| Crystal | Space group | Case | experiment | Theory | Remark | Result |
|---|---|---|---|---|---|---|
| Al | P4₁32 | substitutional Ge (site 1 of 2), 1 in 40 | - | LDA | doubtful: it includes the strain energy of another functional's geometry | substitutional energy 0.2 eV |
| CaSb₂ | Fddd | - | - | OFR2 | doubtful | electronic DOS in a window of about ±0.4 eV centered on the Fermi energy 0.304 states/eV per atom |
| Be₂RbF₅ | C2 | neutral H at an interstitial site, 32-atom cell, from the pure elements | - | r²SCAN | - | E_f 2.5 eV |
| KAuO2 | Cmcm | (100) surface, 8.7 Å film | - | HSE06 | - | mean nearest-neighbour distance 2.146 Å; slab thickness between the outermost nuclei 6.526 Å; smallest interatomic separation 1.986 Å |
| α-NiMoO4 | C2/m | - | formation enthalpy -251.3 kcal/mol (298 K) | LDA | doubtful: it includes the strain energy of another functional's geometry | ΔEf -1.9 eV per atom |
| Ta₂CSb₂ | R3̄m | - | - | rVV10 | - | volume 20 Å³/atom |
| PbSnCd₂As₂Sb₂ | C2 | - | - | PET-MAD-S 1.6 (machine-learned potential) | - | polycrystalline transverse sound velocity 1.709 km s⁻¹; Debye temperature from elastic constants 179.2 K |
| FeGe₂ | I4/mcm | - | - | PBEsol+DMFT | - | largest lasting magnetic moment of any d shell in the paramagnetic regime 0.917 μ_B; max. instantaneous d moment 1.892 μ_B |